First-principles data

Task: estimate the DFT-PBEsol result for Zn substituting for Ga in In2GaAlO6 (P-6m2) (1 in 4).
Answer: a 3.300 Å, cell length c 11.99 Å, average distance from the dopant site to its 5 nearest neighbors 1.981 Å and ΔV$_{atom}$/V$_{atom}$ 0.476 %

Q: What does rVV10 give for ordered W$_{0.5}$Mo$_{0.5}$Te$_{2}$ (Cm)?
A: The a is 14.39 Å, the b is 3.605 Å and the cell length c is 6.244 Å.

Task: estimate the DFT-PBE result for Ti substituting for Zr in ZrTe (P-6m2) (25% Ti).
Answer: a 3.772 Å, cell length c 3.834 Å, average distance from the dopant site to its 6 nearest neighbors 2.878 Å and ΔV$_{atom}$/V$_{atom}$ -2.589 %

Task: estimate the DFT-PBE result for the Al$_{Zn}$ defect (site 2 of 2) in ordered Mg$_{0.25}$Cd$_{0.25}$Zn$_{0.5}$S (R3m) (1/8 substitution).
Answer: a 3.987 Å, cell length c 39.30 Å, average distance from the dopant site to its 4 nearest neighbors 2.337 Å and ΔV$_{atom}$/V$_{atom}$ 1.281 %

Task: estimate the DFT-PBE result for ordered Si$_{0.5}$Ge$_{0.5}$ (Fmmm).
Answer: a 5.152 Å, b 5.508 Å, cell length c 9.705 Å, crystal density 4.858 g/cm^3, average nearest-neighbor distance 2.578 Å and average bond length from Si to its 6 closest atoms 2.693 Å

Q: What does DFT-PBE give for ordered Hf$_{0.5}$Zr$_{0.5}$N (C2/m)?
A: The a is 10.71 Å, the b is 3.232 Å, the cell length c is 5.607 Å, the crystal density is 10.35 g/cm^3, the average nearest-neighbor distance is 2.271 Å and the β angle of the conventional unit cell is 100.1 deg.

Task: estimate the DFT-PBE result for AlInMgO$_{4}$ (R3m).
Answer: a 3.316 Å and cell length c 25.40 Å

Q: What does PBE+D3(BJ) give for NbLuSe$_{6}$ (Pm)?
A: The a is 5.285 Å, the b is 3.571 Å, the cell length c is 9.476 Å, the crystal density is 6.924 g/cm^3, the average nearest-neighbor distance is 2.597 Å and the β angle of the conventional unit cell is 95.81 deg.

Task: estimate the DFT-PBEsol result for NaTl (Fd-3m).
Answer: a 7.449 Å, crystal density 7.308 g/cm^3, average nearest-neighbor distance 3.225 Å and minimum nearest-neighbour distance 3.225 Å
Experiment gives NaTl (Fd-3m) a = 7.487 Å (NaTl type).

Task: estimate the DFT-r2SCAN result for O substituting for N (site 1 of 3) in Ti4NbC2N3 (R3m) (16.7% O).
Answer: a 3.058 Å, cell length c 37.36 Å, average distance from the dopant site to its 6 nearest neighbors 2.232 Å and ΔV$_{atom}$/V$_{atom}$ 0.515 %

Task: estimate the DFT-PBEsol result for the Bi$_{Te}$ defect in ZnTe (P6$_{2}$22) (8.33% Bi doping).
Answer: a 4.281 Å, cell length c 9.498 Å, average distance from the dopant site to its 4 nearest neighbors 2.658 Å and ΔV$_{atom}$/V$_{atom}$ 0.502 %

Task: estimate the DFT-PBE result for the Sn$_{Al}$ defect (next to 8 Al and 4 Ti) in AlGaTi (I$\bar{4}$m2) (1/8 substitution).
Answer: a 3.979 Å, cell length c 24.56 Å, average distance from the dopant site to its 12 nearest neighbors 2.864 Å and ΔV$_{atom}$/V$_{atom}$ 2.220 %